Within PET-OMAD-S (machine-learned potential), tetragonal Hf4PtPd in P4/mmm (uniaxially strained by -2.4% along [001]) is found to have a wavenumber of the lowest-lying optical phonon at the Brillouin zone centre (negative if imaginary) of 61.84 cm-1.

tetragonal AuCd2GaTe4 in I-42m was studied in GGA-PBEsol, where its wavenumber of the lowest-lying optical phonon at the Brillouin zone centre (negative if imaginary) equals 26.30 cm-1.

Within r²SCAN, rhombohedral Au2Mg3 in R-3m is found to have a wavenumber of the lowest-lying optical phonon at the Brillouin zone centre (negative if imaginary) of 39.64 cm-1.

orthorhombic PdO2F in C222_1 was studied in HSE06, where its wavenumber of the lowest-lying optical phonon at the Brillouin zone centre (negative if imaginary) equals 93.18 cm-1.